When substitutional In on the Al site (InAl) in sapphire (aluminium oxide) (charge +1, spin 1/2, about C1 symmetry, nucleus: Al with 6 O at 1.85 to 1.97 Å, 3.33 Å from the atom with the most spin) is calculated with HSE (remark: the sign means little, as η is near 1), the quadrupole coupling constant C_Q(²⁷Al) is -2.26 MHz and the EFG asymmetry parameter η is 0.98.
We ran DD-PBE0 on HSE06 geometries on the N self-interstitial (N_i) in AlN (aluminium nitride) (charge -2, spin 1/2, about Cs symmetry, nucleus: Al with 4 N at 1.77 to 1.90 Å, 3.1 Å from the atom with the most spin) (remark: this charge is never the stable one; the sign means little, as η is near 1) and found that its quadrupole coupling constant C_Q(²⁷Al) is -11.0 MHz.